DFT results

Within r2SCAN+rVV10, Tb4N2Te3 (Pnna) is found to have an electron mass parallel to the a-axis of 0.81 m0, an electron effective mass along the c axis of 1.3 m0 and an electron effective mass along b of 1.9 m0.

LiPdCl4 (P21/c) was studied in r2SCAN+rVV10, where its CB effective mass m_n* within the layers equals 8.8 m0, its electron effective mass for density of states calculations equals 11 m0, its N_C (300 K) equals 9.6e+20 per cm³, its splitting between the lowest CB and the next like-spin CB equals 0.00 eV, its valence-band hole effective mass equals 20 m0 and its in-plane hole mass equals 16 m0.